Simulation summary

- NaCuAlF6 (space group P-31c): r2SCAN shifted to the HSE06 gap refractive index at 589 nm (across c) 1.40, refractive index at 589 nm (along c) 1.37
- beta-LaSc₃(BO₃)₄: r2SCAN shifted to the HSE06 gap refractive index at 589 nm (across c) 1.85, refractive index at 589 nm (along c) 1.82; vs observed: LaSc3(BO3)4 (phase not stated): refractive index = 1.828 (single crystal, at 1000 nm, along z), refractive index = 1.828 (single crystal, at 1000 nm, along x)
- SrCa2AsCl3 (space group P4/mmm): r2SCAN+rVV10 shifted to the HSE06 gap refractive index at 589 nm (across c) 2.21, refractive index at 589 nm (along c) 2.13
- C10H6ClNO (space group P21/c): r2SCAN+rVV10 shifted to the HSE06 gap refractive index at 589 nm (along b) 1.72, refractive index at 589 nm (perpendicular to the bc plane) 1.95, refractive index at 589 nm (along c) 2.48
- BaCa(CO3)2 (space group P321): r2SCAN shifted to the HSE06 gap refractive index at 589 nm (across c) 1.72, refractive index at 589 nm (along c) 1.55; vs observed: refractive index = 1.672 (paralstonite, at 589 nm, in the basal plane), refractive index = 1.527 (paralstonite, at 589 nm, along c)
- K₂Sc₂NpO₆ (space group C2/m): r2SCAN shifted to the HSE06 gap refractive index at 589 nm (perpendicular to the ab plane) 1.73, refractive index at 589 nm (along a) 1.89, refractive index at 589 nm (along b) 1.89
- Fr₃NbTeS₃ (space group R3m): r2SCAN+rVV10 shifted to the HSE06 gap refractive index at 589 nm (across c) 2.27, refractive index at 589 nm (along c) 2.38
- TlOsCl5 (space group P-1): r2SCAN+rVV10 shifted to the HSE06 gap refractive index at 589 nm (at 41° from a) 2.46, refractive index at 589 nm (at 14° from b) 2.73, refractive index at 589 nm (at 45° from c) 2.89
- HfS₃ (space group P2₁/m): r2SCAN+rVV10 shifted to the HSE06 gap refractive index at 589 nm (perpendicular to the ab plane) 2.69, refractive index at 589 nm (along b) 3.02, refractive index at 589 nm (along a) 3.04
- Tl₃At₂Br (space group Immm): r2SCAN shifted to the HSE06 gap + spin-orbit coupling refractive index at 589 nm (along a) 3.40, refractive index at 589 nm (along b) 3.36, refractive index at 589 nm (along c) 3.28
- CsK3Cu2P2 (space group Pm): r2SCAN+rVV10 shifted to the HSE06 gap refractive index at 589 nm (at 30° from a) 2.46, refractive index at 589 nm (at 49° from c) 2.88, refractive index at 589 nm (along b) 3.53
- LiNbO₃ (space group C2/m): r2SCAN shifted to the HSE06 gap refractive index at 589 nm (at 28° from c) 1.96, refractive index at 589 nm (at 16° from a) 2.11, refractive index at 589 nm (along b) 2.12; vs observed: LiNbO3 (R3c): refractive index = 2.29 (in the basal plane, typical value)